Computed values

PBE0-D3(BJ)//ωB97X-D3(BJ) predicts that Cl atom loss from gaseous MoCl₂I to form MoClI (remark: not checked against measurements) has a bond cleavage energy at 0 K of 3.91 eV.

r2SCAN meta-GGA predicts that an In atom (bonded to 5 O; 3.96 Å from the defect) at interstitial H (charge -1; as a hydroxyl; nearest metals In at 2.5 Å, Zn at 2.6 Å, In at 2.8 Å, Zn at 2.8 Å and Zn at 2.8 Å) in InGaZnO₄ in a low-density amorphous state at 4.75 g/cm³ (remark: not checked against measurements; a learned potential made the glass; metals trap two of the electrons, and in HSE06 such forms are almost never as stable as charge +1; includes a lasting rearrangement of the glass; without the cell's charged background, about 0.2 eV higher per unit of positive charge; with the core hole its sign may differ) has an In 1s XPS binding energy shift (initial-state approximation) referenced to the mean of all In sites in the defect-free film of -0.36 eV and an initial-state chemical shift of the In 1s XPS binding energy from the same atom's defect-free value of -0.20 eV.

scalar-relativistic r²SCAN gives the Ne + Ge system (two neutral atoms in free space) (lowest state found, φ defined by V(r) = (Z_1Z_2e²/4πε_0r)φ(r)) (remark: not checked against measurements) an interatomic screening function at 1.6 Å separation of 0.00111, an interatomic screening function at 1.8 Å separation of 0.000553, an interatomic screening function at 2 Å separation of 0.000267, an interatomic screening function at 2.2 Å separation of 0.000119, an interatomic screening function at 2.4 Å separation of 4.46e-05 and an interatomic screening function at 2.6 Å separation of 9.2e-06.

r2SCAN meta-GGA gives an In atom (with a share of the trapped electrons; neighbours O at 2.16, 2.23, 2.32 and 2.35 Å; nearest metal Ga at 2.79 Å; 4.42 Å from the defect) at interstitial H (charge -1; as a hydroxyl; nearest metals Zn at 2.5 Å, Zn at 2.5 Å, Zn at 2.5 Å, Ga at 3.2 Å and Ga at 3.2 Å) in amorphous In-Ga-Zn oxide (In:Ga:Zn = 1:2:1) (remark: a learned potential made the glass; metals trap two of the electrons, and in HSE06 such forms are almost never as stable as charge +1; includes a lasting rearrangement of the glass) an increase in s-electron count within the atomic sphere relative to the same atom without the defect of 0.15.

transition-state theory on r²SCAN+rVV10 predicts that bis(ethylcyclopentadienyl)ruthenium adsorbed on a full inhibitor layer of benzoic acid (bound by PhCOOH + NH2* → C7H5O2* + NH3; 4.3 per nm²) on a-Si₃N₄ with 4.3 NH₂/nm² and 4.3 NH/nm² (1.16 nm² periodic slab, gas held at 10 Pa) (remark: not checked against measurements; one patch of a glass that a learned potential made; the slab has a lower form; with estimated vibrations) has a log₁₀ of the equilibrium fractional surface coverage of the undissociated molecule at 250 °C, reactions excluded of -8.4.

r2SCAN meta-GGA predicts that O vacancy near the amorphous HfO₂/amorphous In₃GaZn₂O₈ interface (z = 2.9 Å into a-In₃GaZn₂O₈ (z = 0 at interface 1), bonding neighbors: 2 Ga, 2 In) (remark: one site in one model; shallow levels aren't counted; includes a wider rearrangement of the stack; a lower structure may be missing) has a charge state stable throughout the band gap of amorphous In₃GaZn₂O₈ of 2 e.

transition-state theory on r²SCAN+rVV10 gives tetrakis(dimethylamido)hafnium adsorbed on a full inhibitor layer of N,N-dimethylaniline (bound by PhNMe2 → C8H10N* + ½ H2; 1.9 per nm²) on bare Ru(0001) slab (lateral cell area: 1.57 nm²) (remark: not checked against measurements; with estimated vibrations) an Arrhenius E_a for molecular desorption at 250 °C of 0.82 eV, a log10 of the attempt frequency for molecular desorption in s⁻¹ at 250 °C of 19.1, a common logarithm of k_des in s⁻¹ for the molecularly adsorbed species leaving intact at 150 °C of 9.3, a common logarithm of k_des in s⁻¹ for the molecularly adsorbed species leaving intact at 250 °C of 11.2 and a common logarithm of k_des in s⁻¹ for the molecularly adsorbed species leaving intact at 350 °C of 12.5.

ωB97M-V/C-PCM//B3LYP-D4 predicts that aqueous-phase HCl attack cleaving the B–O linkage of a B(OH)₂-OSi(OH)₃ cluster representing borosilicate glass (extra explicit H2O: 3, etchant: 1 mol/L, preassociated, mechanism: associative) (remark: this method missed its lab check; the change with temperature is unreliable) has a base-10 logarithm of the per-bond Eyring rate in s⁻¹ at 80 °C and a pre-associated etchant concentration of 1 mol L⁻¹ of -1.6.

rev-vdW-DF2 gives WCl* → W* + Cl* on W(110) a tungsten-chlorine distance in the activated complex (bond being broken) of 2.92 angstrom, a ν‡ (magnitude of the imaginary frequency, fixed slab) of 116 cm-1, a q_ads(TS), net Bader charge of -0.62 e and an E_ZPE(TS) − E_ZPE(IS) of -0.01 eV.

DFT (PBEsol) gives Mg-Ta co-doped wurtzite AlN with 16.7% Mg and 8.33% Ta on the cation sites ((0001) film, -2% epitaxial strain, one Al₃₆Mg₈Ta₄N₄₈ SQS supercell) (remark: not checked against measurements) a unit-cell parameter a of 3.125 angstrom and a cell parameter c of 5.110 angstrom.

DD-PBE0 on HSE06 geometries gives Al-site Cu in α-alumina (R3̄c) (charge +1, spin 1/2, about C1 symmetry, nucleus: Cu with 6 O at 1.86 to 1.99 Å, part of the defect and with the most spin) (remark: transition-metal guests' couplings missed their lab check; much of the isotropic part may be the PAW potential's error; the orbital term is left out, and may be large) a Fermi contact contribution to the ⁶³Cu hyperfine coupling of -344 MHz.

LDA on r²SCAN+rVV10 geometries gives Al impurity replacing Zr at the 180° DW on (100) in the polar o-phase (Pca2_1) of ZrO₂ (with the tetragonal pattern reversed and the polar layers in register, charge -1, defect at (0, 0, 0) of the non-polar parent's cell, one defect per 51 Å² of wall, wall moving with oxygen crossing the cation plane) (remark: not checked against measurements) a ΔE‡ for motion of the undefected domain wall, same area of wall of 0.103 eV.

ωB97M-V//ωB97X-D3(BJ) gives the gas-phase dissociation RuH4⁻ → RuH3 + H⁻ (remark: not checked against measurements) a dissociation energy at 0 K of 2.96 eV.

RPBE on rescaled r²SCAN geometries gives a freestanding 1.03-nm-thick (110)-oriented thin film of cubic AlPt (P2₁3) (18 atomic planes thick, aluminum outermost on each side, initially 0.65 Å from the aluminum–platinum plane beneath) a Fermi-level DOS per atom of 0.340 states/(eV atom).

r2SCAN meta-GGA predicts that Hf-site P in m-hafnium oxide (spin-polarized, total moment 0 μB at charge state +1 and 1 μB at charge state 0, not the lowest-energy structure but a metastable one at charge state +1) (remark: one charge is never the lowest (negative U); the host also self-traps holes; such energies were too low in their lab check) has a vertical photoluminescence energy for hole capture at charge 0 of 0.06 eV.

ωB97M-V/SMD//B3LYP-D4 with 12 explicit outer waters gives the aqueous equilibrium [Fe(H2O)6]³⁺ + C5H5N ⇌ [Fe(C5H5N)(H2O)5]³⁺ + H2O (ligand, in any protonation state: pyridine) (remark: this method missed its lab check; the method's mean absolute error on like measurements is 1.8 log units) a log K for binding at 25 °C of 1.2 and a standard-state reaction Gibbs free energy (25 °C) of -6.9 kJ mol⁻¹.